Computed values

## CoAgF<sub>5</sub> [C2/c]
derived from the RPA on the spins' coupling (on r2SCAN+U's orbitals) results
RPA energy of the ferromagnetic state relative to the most stable antiparallel order: 89 meV per magnetic atom

## alpha-sodium ferrite [R-3m]
derived from the RPA on the spins' coupling (on r2SCAN+U's orbitals) results
remark: too small to rank the orders
RPA energy of the ferromagnetic state relative to the most stable antiparallel order: 0.8 meV per magnetic atom